{"compound": "CeVO4", "space_group": "I41/a", "method": "SOGGA", "net magnetization [μ_B/atom]": 0.2}
{"compound": "ZrGeO4", "space_group": "P4/nbm", "system": "+1% biaxial strain in the (001) plane", "method": "evGW0@r²SCAN", "calculated minimum vertical band gap [eV]": 5.633}
{"compound": "Cs2ScI5", "space_group": "P4/mmm, tetragonal", "system": "-1.5% axial strain in the [001] direction", "method": "hybrid DFT (HSE06)", "calculated minimum vertical band gap [eV]": 3.154, "elastic strain energy [meV per atom]": 1.085, "tension-positive uniaxial stress [GPa]": -0.450}
{"compound": "Hg2Zn3SSe4", "space_group": "R3m, rhombohedral", "system": "using the Cd2Zn3SSe4 cell parameters", "method": "hybrid DFT (HSE06)", "calculated band gap [eV]": 0.9}